Calculations on Rb2AcPuO6 in Fm-3m with r2SCAN yield a closest Pu–O contact distance of 2.01 angstrom, a closest Ac–O contact distance of 2.47 angstrom and a closest Rb–O contact distance of 3.17 angstrom.
With r2SCAN+rVV10, we obtain for ZnInGaTe2Se2 in C2 a stiffness coefficient c44 of 31.0 GPa, a stiffness coefficient c55 of 14.6 GPa, a stiffness coefficient c66 of 28.2 GPa, a stiffness coefficient c15 of -0.1 GPa, a stiffness coefficient c25 of 0.1 GPa and a stiffness coefficient c35 of 1.0 GPa.
With r2SCAN, we obtain for RuIrZnGa in F-43m a stiffness coefficient c11 of 321 GPa, a stiffness coefficient c12 of 185 GPa and a stiffness coefficient c44 of 126 GPa.
With HSE06, we obtain for C15H10BrFO2S in P-1 a computed E_gap of 3.45 eV.
With r2SCAN, we obtain for Sb2O5 in C2/c a G of 89.1 GPa, a Young's modulus (Y) of 223 GPa, a Poisson's ratio of 0.25, a ρ_calc of 6.65 g/cm³, a K of 150 GPa and a Ranganathan–Ostoja-Starzewski anisotropy index of 0.83. In experiments on it, the density is 6.7 g/cm³.
With r2SCAN, we obtain for HfPd6Sb in P4/mmm a magnitude of CQ(Sb) of 40.9 MHz and a highest nuclear quadrupole resonance frequency of antimony of 12.3 MHz.
With r2SCAN, we obtain for Lu2CoAl3 in P63/mmc an aluminum 3p occupation number per atom of 2.4 and an Al 3p-band center vs. EF (occupied states) of -3.14 eV.
With r2SCAN, we obtain for EuPtIn in Pnma a formation energy per atom of -0.96 eV atom⁻¹.